According to r2SCAN+rVV10, PtAu₂Sn₄ [C2/m, monoclinic] has an E_form of -0.3 eV per atom. At the r2SCAN+rVV10 level, CuGeAsS [P3m1] shows an E_form of -0.2 eV per atom.